[DFT (PBEsol)] Ta2CrMn3 (space group R-3m): compression modulus = 249 GPa
[DFT (PBEsol)] CrCo5 (space group #189) (remark: doubtful): compression modulus = 245 GPa
[PET-OMAD-S (machine-learned potential)] TiTa2VC2 (space group #6): compression modulus = 204 GPa
[rigid-ion Morse (force field)] Sr2SiO4 (space group #70): compression modulus = 70 GPa